Simulation summary

Mn3Fe9Co4 (Pmmm) (+0.75% uniaxial strain along [001]) was studied in PBE, where its calculated bandgap energy equals 0.00 eV.
Within vdW-DF-cx, HfMoTi2O8 (Pmmm, No. 47) is found to have a largest on-site spin moment of 1.412 μB.